First-principles data

Task: estimate the DFT-HSE06 result for a nearest-neighbor Ca_Al–Hf_Al pair in AlN (charge +1, spin 1/2, about C1 symmetry, nucleus: Al with 4 N at 1.85 to 1.90 Å, 1.9 Å from the atom with the most spin, the lower in isotropic coupling's size of 2 such) (remark: the isotropic part lacks core polarization).
Answer: isotropic component of the aluminum-27 hyperfine interaction -27.2 MHz and axial part b of the aluminum-27 hyperfine interaction (A∥ = A_iso + 2b) 0.77 MHz

Q: What does PBEsol on HSE06 geometries give for a nearest-neighbor F_O–N_O pair in alpha-Al2O3 (R-3c, No. 167) (charge +1, spin 1/2, about C1 symmetry, nucleus: Al with 4 O at 1.78 to 1.94 Å and 1 N at 1.88 Å, 1.88 Å from the atom with the most spin) (remark: the isotropic part lacks core polarization)?
A: The isotropic component of the aluminum-27 hyperfine interaction is -26.3 MHz and the axial part b of the aluminum-27 hyperfine interaction (A∥ = A_iso + 2b) is 1.24 MHz.